Calculations on AuW2S4Br (Pmc2_1) with r²SCAN+rVV10 yield a density ρ of 7.57 g/cm³, a formation energy ΔEcp relative to the most competing phases of 32 meV per atom and an atomization energy per atom of 4.98 eV/atom.

With r²SCAN+rVV10, we obtain for RbS (P3_121) a formation energy of -1.06 eV/atom.